Computed values

Crystal	Space group	System	Functional	Remark	Shortest distance between two atoms [Å]
Ag2HgGeSe3Te	Cm	-	r2SCAN	-	2.380
Cd2HgSeTe2	Cm	-	HSE06	-	2.663
IrNi3B2	C2/m	-	r2SCAN	-	2.043
K3BP2	C2/c	-	HSE06	-	1.769
Bi2SO6	C2/c	-	HSE06	-	1.472
Ti2Nb3Ru5	C2/m	-	r2SCAN	-	2.597
Ta3MoN4	P2/m	-	PBEsol	-	2.200
Tl2Se5	C2/m	-	HSE06	-	2.349
half-Heusler ThRhSb(1 1 0) surface	-	thickness t = 4.7 Å	r2SCAN	doubtful	2.498
BaCaC2O6	P21/m	-	r2SCAN	-	1.265
Ga2Al3P5	C2	-	HSE06	-	2.366
InGaSSe	P2/m	-	PBEsol	-	2.385